Computed values

With HSE06 hybrid DFT, we obtain for BaV2O6·H2O in P212121 (on the r2SCAN structure) a computed band gap of 4.7 eV.